DFT results

Calculations on a surface Ti atom (bonded to 5 O, and to O of the adsorbate; 1.0 Å below the adsorbate-free surface's top heavy atom) beside the adsorbed product of the step MeOH → OMe* + H* (MeOH dissociates at a bond to H) on bare (110) surface of rutile TiO2 (surface coverage 0.87 nm⁻²) with PBEsol ΔSCF on r2SCAN+rVV10 geometries (remark: the product may have lower forms; less sure, as electrons probably drifted into a level that the hole pulls down; less sure for a transition metal in a compound) yield a Ti 2p3/2 core-level shift with respect to the substrate line of 0.10 eV.